Formula & Space group & System & Functional & Remark & Result \\
\hline
AgSnSe2 (silver tin diselenide) & R-3m & - & rSCAN & - & density of states within about 0.4 eV of the Fermi level 0.246 states/eV per atom \\
MnFeO3 & R3c & - & r2SCAN & not the ground state & net moment 1.70 μB/atom \\
K2BiSbO6 & R3 & - & PBE & - & static permittivity 8.9 \\
Mn2NiAg (110) & P4/mmm & film 4.1 angstroms in thickness & PBE & - & work function 4.15 eV \\